{"compound": "single O vacancy near where Al2O3 meets the As-terminated (001) face of In0.5Ga0.5As", "system": "1.0 Å into the amorphous Al2O3 from interface 1, the upper As-terminated (001) face of In0.5Ga0.5As against Al2O3, total charge +1, reaction: H in the O vacancy → the vacancy + H on a nearby anion", "method": "HSE06", "remark": "one path at one site in one model; more than one step, with one saddle converged; not checked against measurements", "forward barrier [eV]": 2.02, "reverse barrier [eV]": 0.54}
{"compound": "non-defect O atom near the interface of a-InGaZn4O7 with an a-HfO2 overlayer", "system": "2.7 Å into the amorphous InGaZn4O7 from interface 1, total charge +1, reaction: O-H → H on another O, sought towards the channel's middle", "method": "HISS", "remark": "one path at one site in one model; not checked against measurements", "forward barrier [eV]": 0.44, "reverse barrier [eV]": 0.39, "reaction energy (final less initial state) [eV]": 0.05}